Computed values

Crystal  Space group  Case  Theory  Result
SnSi4Ge5  I-4m2, No. 119  (001)-plane biaxial strain: -2.4%  PBEsol  E_strained − E_unstrained 11.54 meV/atom; average in-plane stress (σ_xx + σ_yy)/2 (tensile > 0) -3.476 GPa
HfZr3O8  Amm2  +0.75% biaxial strain in the (001) plane  PBE  E_strained − E_unstrained 1.916 meV/atom; average in-plane stress (σ_xx + σ_yy)/2 (tensile > 0) 3.925 GPa
Fe3Co4  R-3m, No. 166  +0.8% [11-20] uniaxial strain  SevenNet-0 (machine-learned potential)  E_strained − E_unstrained 0.343 meV/atom; uniaxial stress σ (positive in tension) 1.276 GPa
W3Mo5N8  P-3m1, No. 164  (0001)-plane biaxial strain: -3%  PET-OMAD-S (machine-learned potential)  E_strained − E_unstrained 37.50 meV/atom; average in-plane stress (σ_xx + σ_yy)/2 (tensile > 0) -21.53 GPa
Pb4S3Se  R-3m, No. 166  (0001)-plane biaxial strain: -4.5%  MACE-MPA-0 (machine-learned potential)  E_strained − E_unstrained 23.89 meV/atom; average in-plane stress (σ_xx + σ_yy)/2 (tensile > 0) -3.087 GPa
InGaAl2O6  R3, No. 146  (10-10)-plane biaxial strain: -3.6%  PBEsol  E_strained − E_unstrained 31.95 meV/atom; average in-plane stress (σ_xx + σ_yy)/2 (tensile > 0) -14.53 GPa
GaAlN2  R3m  +4.5% shear strain between [11-20] and [1-100]  SevenNet-0 (machine-learned potential)  E_strained − E_unstrained 8.023 meV/atom; τ_shear 5.115 GPa
Ge2As2Te5  P-3m1, No. 164  (0001)-plane biaxial strain: -3%  LDA  E_strained − E_unstrained 15.06 meV/atom; average in-plane stress (σ_xx + σ_yy)/2 (tensile > 0) -2.616 GPa